{"formula": "BiCu3S3", "sg": "P212121", "xc": "DD-r²SCANH with spin-orbit coupling", "E_g^dir − E_g (DD-r2SCANH) [eV]": 0.11}
{"formula": "Ni3Sn-type SnMn3", "case": "(0001) surface plane", "xc": "r2SCAN meta-GGA", "surface energy [J/m^2]": 1.0}
{"formula": "Sr3Ga3N5", "sg": "P-1", "xc": "r2SCAN meta-GGA", "lattice thermal conductivity along the a axis at 300 K from the Boltzmann transport equation with r2SCAN [W m⁻¹ K⁻¹]": 3.83, "lattice thermal conductivity along the b axis at 300 K (BTE, r2SCAN) [W m⁻¹ K⁻¹]": 3.43, "κ_ph ∥ c (300 K, BTE, r2SCAN) [W m⁻¹ K⁻¹]": 4.02, "Λ at κ_cum/κ_L = 0.5 (r2SCAN phonon BTE, 300 K) [nm]": 72.3, "isotopically pure average lattice thermal conductivity at 300 K (r2SCAN, BTE) [W m⁻¹ K⁻¹]": 3.68, "four-phonon contribution to the total scattering rate of heat-carrying phonons at 300 K (BTE, r2SCAN) [%]": 7.6}
{"formula": "TiN", "xc": "r²SCAN+DMFT at 600 K with no U on the anions", "conductivity spectral weight from 0 to 0.5 eV in DMFT, normalised to its band-theory value [%]": 89, "visible light transmittance of a 10 nm metal film (DMFT) [%]": 71, "flat-surface solar absorptivity calculated by DMFT [%]": 25.1, "DMFT absorption coefficient at 5000 nm [per μm]": 72.2, "DMFT-calculated reflectivity R at λ = 5000 nm [%]": 97, "calculated paramagnetic-state gap in the dynamical mean-field theory calculation of optical properties [eV]": 0.0, "measured": "band gap 0 eV (rock-salt (B1), a metal, no gap)"}
{"formula": "CdYCsSe3", "sg": "Cmcm, #63", "xc": "r²SCAN+rVV10", "net magnetization [μ_B/atom]": 0.0}
{"formula": "Sr3Pd2Au3", "sg": "Cmcm", "xc": "r2SCAN meta-GGA", "net magnetization [μ_B/atom]": 0.0}
{"formula": "mitrofanovite Pt3Te4", "xc": "r²SCAN+rVV10", "heat of formation [eV per atom]": -0.4}
{"formula": "fluorite-type CoSi2", "sg": "Fm-3m", "xc": "r2SCAN meta-GGA", "K_0 [GPa]": 198, "measured": "CoSi2 (Fm-3m): bulk modulus 158 GPa (298 K, 660 A film on Si(100), from fitted C11 and C12, Brillouin scattering)"}
{"formula": "Ni2MgTb2", "sg": "P4/mbm, #127", "case": "(201) surface plane, no spin", "xc": "r²SCAN+rVV10", "workfunction [eV]": 3.4}
{"formula": "InBiTe", "sg": "Pnma, #62", "xc": "r²SCAN+rVV10", "largest principal value of the r2SCAN BTE lattice thermal conductivity tensor at 300 K [W m⁻¹ K⁻¹]": 4.19}
{"formula": "PdO2", "sg": "P42/mnm", "case": "(110) surface", "xc": "r2SCAN meta-GGA", "surface energy [J/m^2]": 1.0}
{"formula": "CuMn2(PO4)3", "sg": "P-1", "xc": "r2SCAN meta-GGA", "remark": "without scattering by spins", "lattice thermal conductivity along the a axis at 300 K from the Boltzmann transport equation with r2SCAN [W m⁻¹ K⁻¹]": 1.61, "lattice thermal conductivity along the b axis at 300 K (BTE, r2SCAN) [W m⁻¹ K⁻¹]": 1.49, "κ_ph ∥ c (300 K, BTE, r2SCAN) [W m⁻¹ K⁻¹]": 1.63, "isotopically pure average lattice thermal conductivity at 300 K (r2SCAN, BTE) [W m⁻¹ K⁻¹]": 1.47, "largest principal value of the r2SCAN BTE lattice thermal conductivity tensor at 300 K [W m⁻¹ K⁻¹]": 1.82}
{"formula": "Ga2SrO4", "sg": "P21/c, #14", "xc": "r²SCANh", "calculated E_g (direct) [eV]": 4.75, "D_calc [g/cm^3]": 4.84, "formation energy with respect to competing phases [meV atom⁻¹]": -17}
{"formula": "InNa3O3", "sg": "P-1, #2", "xc": "AMSET without the carriers' screening of phonons (r²SCAN's bands fitted to HSE06's, with spin-orbit coupling)", "electron mobility at 900 K (AMSET) [cm²/(V s)]": 6, "peak n-type thermoelectric power factor S²σ at 900 K from AMSET [μW/(cm K²)]": 2.0, "n-type Seebeck coefficient S (10¹⁹ cm⁻³, 900 K, AMSET) [μV K⁻¹]": -323, "ZT at optimal n-type doping (T = 900 K, assumed κ_L)": 0.15, "AMSET electron mobility along the second-best axis at 900 K [cm²/(V s)]": 6, "Fröhlich scattering rate for electrons in the pristine material at 900 K [per ps]": 625.2}
{"formula": "Sr2Li2Ge3", "sg": "Cmcm, #63", "xc": "r²SCAN+rVV10", "cell volume per atom [Å3/atom]": 23}
{"formula": "GdTe3", "sg": "Cmcm, #63", "xc": "r²SCAN+rVV10", "maximum atomic magnetic moment μ_max [μB]": 7.07, "volume magnetization μ_0M [T]": 0.00, "magnitude of the spin polarization at the Fermi level [%]": 0.00, "energy advantage of parallel spin alignment over the best alternative arrangement [meV per magnetic atom]": -4}